Computed values

compound, symmetry, case, functional, remark, result
hafnium zirconium oxide HfZrO₄, "Pc, #7", "Zn dopant on a Hf site, polar orthorhombic phase, Hf and Zr in alternate (001) planes, charge -1, spin 1/2, about C1 symmetry, nucleus: Zn with 6 O at 2.09 to 2.26 Å, part of the defect, 2.09 Å from the atom with the most spin", PBEsol on HSE06 geometries, this charge is never the stable one; the isotropic part lacks core polarization, isotropic part of the zinc-67 hyperfine coupling -17.0 MHz; b(⁶⁷Zn) (hyperfine convention A∥ = a + 2b) 1.64 MHz
hydrogen transfer from adsorbed BH₂N(C(CH₃)(NCH₃))(CH₃) to the Ru(10-11) surface leaving adsorbed BHN(C(CH₃)(NCH₃))(CH₃), -, -, r²SCAN+rVV10//rev-vdW-DF2, the same calculation in rev-vdW-DF2 missed its lab check, E_TS relative to the gas-phase reactant -4.16 eV
zinc-blende GaAs, F-43m, "vanadium (V, which isn't a vacancy) on Ga's site, charge -1, spin 3/2, about C3v symmetry, nucleus: Ga with 4 As at 2.42 to 2.46 Å, 4.15 Å from the atom with the most spin, mean of 3 alike", PBEsol on HSE06 geometries, -, net spin within the atom's Voronoi cell 0.027 electrons
β-Si3N4, P63/m, "B on Si's site next to a vacancy of N, on the N site with 3 Si neighbours at a mean 1.73 Å, net spin 0 μB at charge 0 and 1 μB at charge -1", HSE06 hybrid DFT, one charge is never the lowest (negative U); such values missed their lab check, emission bandwidth at 0 K for hole capture by a center of charge -1 0.55 eV
monoclinic ZrO2, P21/c, "interstitial N, net spin 1 μB at charge -2 and 0 μB at charge -3", HISS, "one charge is never the lowest (negative U); the carrier changes its orbital on the way; the host also self-traps holes; from an extrapolated curve; such barriers missed their lab check, and real ones can be far lower", "classical activation energy for hole capture at charge -3, from the CC diagram 0.54 eV"
reaction Si₂H₆(a) + Br(a) → SiH₃SiH₂(a) + HBr(a) on Si-terminated (112) tetragonal WSi₂ precovered to 6.4 Br per nm², -, supercell area of 1.24 nm², rev-vdW-DF2, "this method missed its lab check on clean surfaces' barriers; the surface itself rearranges; the layer rearranges into a higher form than its reference, and a lower one may exist; the layer has a lower arrangement that the search missed", activation barrier with respect to the separately adsorbed reactants 2.06 eV
SiO₂/Si(001) interface, -, O atom (bonded to 2 Si at 1.62 to 1.65 Å with an angle of 137°; 2.3 Å from the defect's centre; 1.9 Å into the amorphous SiO2 from the interface) at a Si dangling bond (backed by three O) with added Br (charge 0; 2.9 Å into the amorphous SiO2 from the interface) in a stack, r²SCAN ΔSCF on HSE06 geometries, atoms' shifts narrowly missed their lab check; one small model of the interface, change in the same atom's O 1s binding energy on introducing the defect 0.29 eV
the reaction CH3C(CH2)O* → CH3C(CH)O* + H* on W(110), -, -, r²SCAN+rVV10//rev-vdW-DF2, not checked against measurements, reaction energy for separately adsorbed reactants and products -0.73 eV
homogeneous gas reaction in which Pt(PF₃)₃ oxidatively adds HI to afford PtHI(PF₃)₃, -, -, ωB97X-D3(BJ), -, "q(Pt) (Hirshfeld, reactant 1) -0.03 e; reacting I-H bond distance in reactant 2 1.61 angstrom; Mayer bond order of the reacting I-H bond in the second reactant 0.99; Hirshfeld charge on I in the second reactant -0.06 e"
amorphous GaZnO_x (Ga/Zn = 1/1), -, "O atom (bonded to 1 Ga and 3 Zn; 3.63 Å from the defect) at interstitial H (charge +1; as a hydroxyl; nearest metals Ga at 2.3 Å, Ga at 2.3 Å, Zn at 2.4 Å, Ga at 2.7 Å and Zn at 3.0 Å)", HSE06 on r²SCAN geometries, such values missed their lab check; a learned potential made the glass; includes a lasting rearrangement of the glass, ¹⁷O quadrupole coupling constant (C_Q) -2.00 MHz
the gas-phase protolysis MoO2Cl2 + CH3SH → MoO2(CH3S)Cl + HCl, -, -, ωB97M-V//ωB97X-D3(BJ), this method missed its lab check on transition metals' reaction enthalpies, "ΔH of reaction at 298 K 21.0 kJ mol⁻¹; Δ_rG(100 °C, 1 bar) 25.0 kJ mol⁻¹; Δ_rG(200 °C, 1 bar) 26.5 kJ mol⁻¹; Δ_rG(300 °C, 1 bar) 27.8 kJ mol⁻¹; Δ_rG(400 °C, 1 bar) 29.2 kJ mol⁻¹"
C2 adsorbed on Al-terminated D023-ZrAl₃(110), -, -, optB88-vdW//rev-vdW-DF2, the same calculation in rev-vdW-DF2 missed its lab check, formation energy ΔE_f with respect to gaseous CH₄ and H₂ 3.60 eV
amorphous indium gallium zinc oxide with an atomic ratio of In:Ga:Zn = 3:2:1, -, "In atom (neighbours O at 2.14, 2.15, 2.17, 2.21 and 2.21 Å; H at 1.87 Å; nearest metal Ga at 3.08 Å; 1.87 Å from the defect) at an O vacancy holding one H (charge +1; as H on metal; the missing O was bonded to 2 In and 1 Ga; nearest metals In at 1.9 Å, In at 2.1 Å, Ga at 2.7 Å, Ga at 3.1 Å and Ga at 3.4 Å)", LAK ΔSCF on r²SCAN geometries, "not checked against measurements; a learned potential made the glass; without the cell's charged background, about 0.2 eV higher per unit of positive charge", XPS chemical shift ΔE_b of the In 3d level relative to its mean in the defect-free film -0.14 eV
amorphous In-Ga oxide (In:Ga = 1:2), -, "Ga atom (bonded to 4 O at 1.83 to 1.87 Å) (the higher in coupling of 2 such), defect-free, quenched sample 7", LAK on r²SCAN geometries, such values missed their lab check; a learned potential made the glass, C_Q(⁷¹Ga) 11.8 MHz
cubic Y₂O₃, "Ia-3, #206", "Zr dopant on an Y site paired with a Ca dopant on an Y site, charge -1, spin 1/2, on the Y site with 6 O at a mean 2.28 Å and the Y site with 6 O at a mean 2.28 Å, about C1 symmetry, nucleus: Y with 6 O at 2.24 to 2.39 Å, 3.8 Å from the atom with the most spin", r²SCAN on HSE06 geometries, -, net spin within the atom's Voronoi cell 0.121 electrons
amorphous Si4O5N2, -, "reaction Si-N + HCl → Si-Cl + H-N of one molecule with one Si-N bond, at one 1.75 Å bond picked for a low transition state, with the attacked Si bonded to 2 O and 2 N, and the leaving N to 3 Si at angles of 115° and 129° to the bond", r²SCAN+rVV10, a learned potential made the glass; the attacked bond doesn't fully break, calculated E_LUMO − E_HOMO at Γ for the TS cell 4.30 eV; calculated HOMO–LUMO gap of the product cell at Γ 4.84 eV